Calculated properties

[hybrid DFT (HSE06)] Ti6CBi2 [I4/mmm] (remark: doubtful: the average over energy may be far from the value at the Fermi level itself, and can even change the other way): density of states within about 0.2 eV of the Fermi level = 0.764 states/eV per atom
[DFT (LDA)] KBrF4 [I4/mcm], Se substituting for F, 1 in 16: computed gap between filled and empty levels = 0.415 eV
[DFT (r2SCAN)] FePtPdNi [I-4m2]: net magnetic moment = 1.2 μB per atom
[hybrid DFT (HSE06)] (11-20)-oriented BaSrTe2 surface [R3m], 4.7 Å thick: computed band gap = 2.5 eV
[hybrid DFT (HSE06)] InGaAl4N2P4 [Cm]: formation energy = -0.6 eV per atom
[hybrid DFT (HSE06)] Pu4Sb3P [Pm-3m]: computed band gap = 0.0 eV
[DFT (LDA)] CaMgCu2P2 [P-3m1], neutral Ca self-interstitial, pure-element reservoirs, 24-atom supercell (remark: doubtful: it includes the strain energy of another functional's geometry): formation energy = 1.2 eV
[DFT (PBEsol)] (100)-oriented orthorhombic SrNbO3 surface, 11.3 Å thick: work function = 2.8 eV
[r2SCAN+rVV10] (11-20)-oriented CaCuAs surface [P-6m2], 8.1 Å thick: ionization potential = 3.6 eV
[DFT (r2SCAN)] HfAu2Al [P63/mmc], (10-10) surface, 3.8 Å film: density of states within about 0.2 eV of the Fermi level = 1.071 states/eV per atom
[PET-MAD-S 1.6 (machine-learned potential)] Li2PtAl [F-43m], (110) surface, 10.6 Å film: surface energy = 1.1 J/m²
[DFT (r2SCAN)] Sr2BiNbO6 [R3], neutral O vacancy defect (4-fold site), 30-atom simulation cell: largest shift of a host atom = 0.352 Å